First-principles data

r2SCAN+rVV10 predicts that an anatase TiO2 supercell of 16 formula units with 1 Bi and 1 Ta substituting for Ti (lowest arrangement found, stress-free, space group P1, the ideal anatase cell's axes a ≤ b) (remark: not checked against measurements; the cell is polar, so this may be a frozen ferroelectric's response; includes local shifts around the defects) has an ionic polarization calculated from formal charges of 4.4 μC/cm2.

PBEsol gives TiO2 in the rutile structure with S occupying 1 of the O sites in 16 formula units (stress-free, space group Fmm2, the ideal rutile cell's axes a ≤ b) (remark: not checked against measurements; the rutile cell can't hold a distortion that may lower it; the cell is polar, so this may be a frozen ferroelectric's response; undoped rutile TiO2 comes out much too soft; includes local shifts around the defects) an ionic polarization calculated from formal charges of 4.8 μC/cm2.

LDA gives Ruddlesden-Popper Sr5Ti4O13 with 2 Ba for Sr in 2 formula units (lowest arrangement found, stress-free, space group Aea2, the ideal Ruddlesden-Popper cell's axes a ≤ b) (remark: not checked against measurements; functionals disagree on whether it's polar; the cell is polar, so this may be a frozen ferroelectric's response; includes local shifts around the defects) an ionic polarization calculated from formal charges of 1.1 μC/cm2.

LDA gives perovskite-type BaTiO3 co-doped on the Ba sublattice with 1 La and 1 Na per 8 formula units (lowest arrangement found, stress-free, space group Cm, pseudocubic axes a ≤ b ≤ c) (remark: not checked against measurements; the cell is polar, so this may be a frozen ferroelectric's response; includes local shifts around the defects) an ionic polarization calculated from formal charges of 15.9 μC/cm2.

r2SCAN+rVV10 gives perovskite SrZrO3 with 2 Bi for Sr and 1 Sr vacancy in 8 formula units (lowest arrangement found, stress-free, space group Pm, pseudocubic axes a ≤ b ≤ c) (remark: not checked against measurements; the cell is polar, so this may be a frozen ferroelectric's response; includes local shifts around the defects) an ionic polarization calculated from formal charges of 10.0 μC/cm2.

r2SCAN+rVV10 gives perovskite-type BaTiO3 co-doped on the Ba sublattice with 1 Bi and 1 Na per 8 formula units (lowest arrangement found, stress-free, space group Cm, pseudocubic axes a ≤ b ≤ c) (remark: not checked against measurements; functionals give different space groups; the cell is polar, so this may be a frozen ferroelectric's response; includes local shifts around the defects) an ionic polarization calculated from formal charges of 36.0 μC/cm2.

LDA gives a BaZrO3-based perovskite alloy with 1 In on the Zr sublattice and 1 F on the O sublattice per 8 formula units (lowest arrangement found, stress-free, space group Pm, pseudocubic axes a ≤ b ≤ c) (remark: not checked against measurements; the cell is polar, so this may be a frozen ferroelectric's response; includes local shifts around the defects) an ionic polarization calculated from formal charges of 1.7 μC/cm2.

r2SCAN+rVV10 gives perovskite SrZrO3 with 1 La for Sr and 1 Na for Sr in 8 formula units (lowest arrangement found, stress-free, space group Pm, pseudocubic axes a ≤ b ≤ c) (remark: not checked against measurements; the cell is polar, so this may be a frozen ferroelectric's response; includes local shifts around the defects) an ionic polarization calculated from formal charges of 5.7 μC/cm2.